Computed values

crystal; symmetry; system; method; remark; result
Mg2AgZn2Hg; C2/m; +2.25% biaxial strain in the (001) plane, other dimensions held; BEEF-vdW; doubtful; energy relative to the unstrained structure 7.747 meV/atom
Ca2TeF2; I4/mmm; -; PET-MAD-S 1.6 (machine-learned potential); -; "G_H 34.45 GPa; aggregate Young's modulus Y (VRH) 86.05 GPa; second-order elastic constant C11 146.1 GPa; second-order elastic constant C12 3.10 GPa; second-order elastic constant C13 28.92 GPa; second-order elastic constant C33 101.7 GPa"
Sn4SSeTe2; R-3m; -; vdW-DF2; -; volume 33.1 A^3/atom
spinel Ti2MgO4; -; -; r2SCAN+rVV10; -; near-Fermi-level density of states (DOS, window half-width ≈ 0.4 eV) 0.584 states/eV per atom